Simulation summary

transition-state theory on r²SCAN+rVV10 (no better than guessing on published processes) run on bare TiN(100) against amorphous SiO2 terminated by 4.1 OH per nm², initial uptake of (1-ethyl-1,4-cyclohexadiene)(ethylbenzene)ruthenium after the inhibitor aniline (100 Pa; a full layer wherever it stays), P_prec = 10 Pa (remark: this method missed its lab check on sticking probabilities; first steps on ideal surfaces, not a film's selectivity; one patch of a glass that a learned potential made; the limits are for a further step that takes 1 s or no time; the reference surface relaxed to a lower form; the slab has a lower form; this approach missed its lab check on selectivity; uptake on SiO2 is rough; uptake on TiN(100) is rough) finished: lower limit of log10 of the uptake rate on TiN(100) over that on SiO2 (150 °C) = -70.3, lower limit of log10 of the uptake rate on TiN(100) over that on SiO2 (250 °C) = -57.6, lower limit of log10 of the uptake rate on TiN(100) over that on SiO2 (350 °C) = -48.5, upper limit of log10 of the uptake rate on TiN(100) over that on SiO2 (150 °C) = -65.9, upper limit of log10 of the uptake rate on TiN(100) over that on SiO2 (250 °C) = -50.4, upper limit of log10 of the uptake rate on TiN(100) over that on SiO2 (350 °C) = -40.9